Simulation summary

Task: estimate the PBEsol on HSE06 geometries result for a complex of a S atom occupying an O lattice site and a Sr atom occupying a Hf lattice site (S_O–Sr_Hf) in monoclinic hafnium dioxide (charge -1, spin 1/2, on the O site with 3 Hf at a mean 2.08 Å, about C1 symmetry) (remark: this charge is never the stable one).
Answer: N↑ − N↓ summed over all Hf atoms 0.02 electrons, N↑ − N↓ summed over all O atoms 0.44 electrons, N↑ − N↓ summed over all S atoms 0.52 electrons and N↑ − N↓ summed over all Sr atoms 0.02 electrons

Task: estimate the PBEsol result for the band of the Si-O stretch of OH bonded to Al and Si (one mode per cell) at the reacting site before the step Al-O-H* + Hf(NMe2)4 → Al-O-Hf(NMe2)3* + HNMe2 (earlier: AlMe3 monomer binds at O-H and loses Me as CH4, then H2O replaces the grafted group's Me with OH, releasing CH4 (twice)) on α-cristobalite SiO2(101) with a single-silanol density of 4.9 nm⁻² (1.6 nm² cell) (remark: such values missed their lab check in r2SCAN+rVV10; less sure, as it couples to atoms that were held).
Answer: ω_harm 807 cm^-1